O3 Pt2 S3 Si2 in Cm | LDA (remark: doubtful: it includes the strain energy of another functional's geometry) | enthalpy of mixing ΔH_mix from the C2/m end members PtSiS3 and PtSiO3 -1.352 meV per atom